Calculated properties

Crystal, Symmetry, System, Method, Remark, net spin magnetization integrated over the cell [Bohr magnetons], Highest spin moment of any atom [Bohr magnetons]
TaTe2H, "R3m, no. 160", "neutral H vacancy, calculated in a cell of 28 atoms", rVV10, "doubtful: the moment doesn't fit the electron count, so bands are partly filled on this k-mesh", 0.852, 0.094
K2ZrF6, "C2/c, no. 15", "neutral K self-interstitial, calculated in a cell of 54 atoms", DFT-r2SCAN, -, 1, 0.345